Crystal; Symmetry; Method; Remark; E_mix (ref. Bi2Se3 and As2Se3, both Pnma) [meV/atom]
Bi5As3Se12; Pm; DFT (LDA); doubtful: it includes the strain energy of another functional's geometry; 33.67